{"formula": "Tb₃Co₃Ga", "sg": "Cmcm", "xc": "r²SCAN", "electronic density of states at the Fermi level N(E_F) [per eV per atom]": 0.55}
{"formula": "Ag₃TiBr₂F₆", "sg": "C2/m", "xc": "r²SCAN", "principal EFG component V_zz at the Ti site [×10²¹ V/m²]": 1.92, "EFG asymmetry parameter η at the Ti site": 0.80, "magnitude of the Ti quadrupole coupling constant [MHz]": 11.5, "maximum titanium nuclear quadrupole resonance (NQR) frequency [MHz]": 2.29, "principal EFG component V_zz at the Br site [×10²¹ V/m²]": 23.1, "EFG asymmetry parameter η at the Br site": 0.22}
{"formula": "BaIn₂P₂", "sg": "P6₃/mmc", "xc": "r²SCAN+rVV10 shifted to the HSE06 gap", "long-wavelength index of refraction": 3.27, "ion-clamped dielectric constant": 10.7, "n(589 nm)": 4.04, "optical anisotropy Δn in the long-wavelength limit": 0.233, "Δn at 589 nm": 0.587, "threshold energy for direct absorption of 1 per micrometer [eV]": 1.07}
{"formula": "Bi2AuF12", "sg": "P-1", "xc": "r²SCAN+rVV10", "bulk modulus B [GPa]": 21}
{"formula": "BaCuAs₂", "sg": "Fmm2", "xc": "r²SCAN", "wavelength of the reflectance dip [nm]": 500, "reflectance at the local minimum of the reflection spectrum [%]": 32}
{"formula": "Ca₂NiAsO₆", "sg": "P2₁/m", "xc": "r²SCAN+U", "principal EFG component V_zz at the Ni site [×10²¹ V/m²]": -1.08, "EFG asymmetry parameter η at the Ni site": 1, "magnitude of the Ni quadrupole coupling constant [MHz]": 4.21, "maximum nickel nuclear quadrupole resonance (NQR) frequency [MHz]": 2.43, "principal EFG component V_zz at the As site [×10²¹ V/m²]": 10.5, "EFG asymmetry parameter η at the As site": 0.72}
{"formula": "Cu2HgSiS4", "sg": "I-42m", "xc": "r²SCAN", "electron effective mass in the ab plane [mₑ]": 0.19, "electron mass parallel to the c-axis [mₑ]": 0.27}
{"formula": "Cs2YNpS4", "sg": "P2/m", "xc": "r²SCAN+rVV10", "electron DOS mass m_de [mₑ]": 0.93, "effective density of states in the conduction band at 300 K [cm^-3]": 2.3e+19, "separation between the lowest conduction band and the next one of the same spin [eV]": 0.02, "hole effective mass m_p* [mₑ]": 3.4, "hole DOS effective mass [mₑ]": 4.1, "effective density of states for holes at T = 300 K [cm^-3]": 2.1e+20}
{"formula": "KLaTe₂", "sg": "R3̄m", "xc": "r²SCAN+rVV10", "B/G": 1.66, "P-wave velocity V_P [km/s]": 3.32, "shear-wave speed c_s [km/s]": 1.92, "mean sound velocity v_m [km/s]": 2.13, "Debye temperature [K]": 188, "minimum lattice contribution to the thermal conductivity [W m⁻¹ K⁻¹]": 0.35}
{"formula": "MoCoP2", "sg": "P63/mmc", "xc": "r²SCAN", "wavelength of the reflectance dip [nm]": 520, "reflectance at the local minimum of the reflection spectrum [%]": 43}
{"formula": "K4Ti2(O2)2F8·H2O", "sg": "C2/c", "xc": "HSE06", "calculated energy band gap [eV]": 4.67}
{"formula": "MgAu₄Al", "sg": "C2/m", "xc": "r²SCAN", "principal EFG component V_zz at the Mg site [×10²¹ V/m²]": 0.42, "EFG asymmetry parameter η at the Mg site": 0.72, "magnitude of the Mg quadrupole coupling constant [MHz]": 2.01, "maximum magnesium nuclear quadrupole resonance (NQR) frequency [MHz]": 0.556, "principal EFG component V_zz at the Al site [×10²¹ V/m²]": 0.93, "EFG asymmetry parameter η at the Al site": 0.97}
{"formula": "Mg2Al3TiS8", "sg": "R-3m", "xc": "HSE06", "calculated energy band gap [eV]": 2.11}
{"formula": "K₂Cu₃MgF₁₂", "sg": "R3̄m", "xc": "HSE06", "calculated band gap in one spin channel [eV]": 2.23}
{"formula": "La₄IrPtAu₂", "sg": "P2/m", "xc": "r²SCAN", "minimum La–Ir interatomic distance [Å]": 2.90, "minimum La–Pt interatomic distance [Å]": 2.97, "minimum La–Au interatomic distance [Å]": 3.13}
{"formula": "Na3Pb2NpS6", "sg": "C2/m", "xc": "r²SCAN", "V/N [Å^3/atom]": 24.2}